Q: What does PBEsol ΔSCF on HSE06 geometries give for a Si atom (bonded to 1 H at 1.46 Å and 3 C at 1.88 to 1.90 Å; 0.8 Å into the 4H-SiC from the interface at the Si face (0001) of 4H-SiC) in a stack of SiO2 on the polar faces of 4H-SiC (remark: atoms' shifts narrowly missed their lab check; one small model of the interface; the frozen core made Si's shifts 12% too large in test molecules)?
A: The core-level Si 2p binding-energy shift (relative to the mean line inside the 4H-SiC) is -0.25 eV, the initial-state part of the Si 2p shift (relative to the mean line inside the 4H-SiC) is -0.48 eV and the final-state (screening) part of the Si 2p shift (relative to the mean line inside the 4H-SiC) is 0.23 eV.